Simulation summary

compound; symmetry; functional; result
cubic Au3TaTe4; P-43m, cubic; r2SCAN+rVV10; "mass density 8.88 g/cc; cohesive energy (E_coh) 3.92 eV per atom"
hexagonal CaNb2CN2; P6_3/mmc, hexagonal; r²SCAN; "mass density 6.22 g/cc; energy relative to competing phases 1 meV/atom; cohesive energy (E_coh) 6.50 eV per atom; electronic DOS g(EF) 0.18 per eV per atom"
tetragonal MgGa2GeSb4; I-42m, tetragonal; r2SCAN+rVV10; "mass density 5.05 g/cc; energy relative to competing phases 57 meV/atom; cohesive energy (E_coh) 3.04 eV per atom"
Li2MgCrRe2B6P12; Cm; HSE; "mass density 4.67 g/cc; energy relative to competing phases 115 meV/atom"
tetragonal AgZnPSe4; I-4, tetragonal; r2SCAN+rVV10; "mass density 4.94 g/cc; energy relative to competing phases 21 meV/atom; cohesive energy (E_coh) 3.05 eV per atom"
monoclinic ScAsTe3; C2/m, monoclinic; r2SCAN+rVV10; "mass density 5.59 g/cc; energy relative to competing phases 25 meV/atom; cohesive energy (E_coh) 3.66 eV per atom"
orthorhombic K5AlO4; Pbca, orthorhombic; r²SCAN; "mass density 2.57 g/cc; energy relative to competing phases -17 meV/atom; cohesive energy (E_coh) 3.81 eV per atom"
tetragonal Tl2GaGe2Si2BO12; I-4, tetragonal; r²SCAN; "mass density 5.07 g/cc; energy relative to competing phases 21 meV/atom; cohesive energy (E_coh) 5.38 eV per atom"
BaTcO3; Pm-3m; r²SCAN; "mass density 7.17 g/cc; cohesive energy (E_coh) 5.76 eV per atom"
tetragonal ScZr4N5; I4/m, tetragonal; r²SCAN; "mass density 6.69 g/cc; energy relative to competing phases 5 meV/atom; cohesive energy (E_coh) 7.08 eV per atom; electronic DOS g(EF) 0.29 per eV per atom"
rhombohedral MgVO2; R-3m, rhombohedral; r2SCAN+U; "mass density 4.61 g/cc; energy relative to competing phases 4 meV/atom"
tetragonal Th2BiTe; P4/mmm, tetragonal; r2SCAN+rVV10; "mass density 11.32 g/cc; cohesive energy (E_coh) 5.38 eV per atom; electronic DOS g(EF) 0.63 per eV per atom"